Compound	System	Functional	Remark	Isotropic hyperfine coupling constant of ⁶⁷Zn [MHz]	Axial hyperfine parameter b(⁶⁷Zn) (where A∥ = a + 2b) [MHz]
ZnO	gold at the zinc position, charge +2, spin 1/2, about Cs symmetry, nucleus: Zn with 4 O at 1.94 to 2.01 Å, 2.01 Å from the atom with the most spin, mean of 2 alike	PBEsol on HSE06 geometries	the isotropic part lacks core polarization	-10.3	-2.26